Simulation summary

aqueous-phase [NbO(C10H13N2O8)(H2O)], distorted pentagonal bipyramidal, singlet, ligand bound by 2 amine N and 3 carboxyl O, protonated at carboxyl O; ligand, in any protonation state: ethylenediaminetetraacetate by B3LYP-D4/C-PCM with no outer waters → shortest Nb–O bond distance to the ligand's carboxyl O 2.063 Å, largest distance from Nb to a coordinated carboxyl O atom 2.128 Å, d_min(Nb–Namine) 2.343 Å, longest bond length from Nb to the ligand's amine N 2.417 Å, d(Nb–O_oxo) 1.742 Å, Nb–O distance to the aqua ligand 2.185 Å